DFT results

Within harmonic transition-state theory on r2SCAN+rVV10//rev-vdW-DF2, the reaction Ru(CH3NC(CH3)NCH2)(Me-amd)* → Ru(Me-amd)* + CH3NC(CH3)NCH2* on Ru(10-11) (Me-amd: N,N'-dimethylacetamidinate) (remark: the same calculation in rev-vdW-DF2 missed its lab check on barriers; the barrier may be too low, as DFT didn't follow the whole path) is found to have a log10(kf/s⁻¹) at 200 °C of 1.1, a log10(kf/s⁻¹) at 300 °C of 3.5, a log10(kf/s⁻¹) at 400 °C of 5.2 and a log₁₀(k_−1/s⁻¹), reverse step, per site with θ = 1 for each reacting adsorbate, T = 300 °C of 1.5.